{"formula": "BN", "sg": "F-43m", "case": "S on N's site next to Si on B's site", "xc": "HSE06 hybrid DFT", "remark": "shallow levels aren't counted", "highest stable charge state [e]": 2, "lowest stable charge state q_min [e]": 0}
{"formula": "wolframite-type TaScO4", "sg": "P2/c, #13", "case": "F-for-O substitution (FO), Wyckoff site 4g, x = 0.24, y = 0.12, z = 0.59", "xc": "r2SCAN with HSE06 band edges", "(0/+1) CTL above the VBM [eV]": 4.67, "(0/+1) CTL below the CBM [eV]": 1.13}
{"formula": "MgAs2", "sg": "I4122", "case": "O on As's site", "xc": "r2SCAN with HSE06 band edges", "(0/+1) CTL above the VBM [eV]": 0.44, "(0/+1) CTL below the CBM [eV]": 1.05, "(-1/0) CTL above the VBM [eV]": 0.72, "(-1/0) CTL below the CBM [eV]": 0.77}
{"formula": "diamond cubic Si", "case": "defect pair of a Ga substitutional and interstitial Cu (Ga_Si–Cu_i)", "xc": "HSE06 hybrid DFT", "remark": "shallow levels aren't counted", "energetically favoured charge state throughout the gap [e]": 0}